Computed values

PET-OMat-S (machine-learned potential) run on Y₃Zn₄Al₂ (C2/m, No. 12) (remark: without LO-TO splitting) finished: maximum zone-center phonon frequency (no LO-TO splitting) = 290 1/cm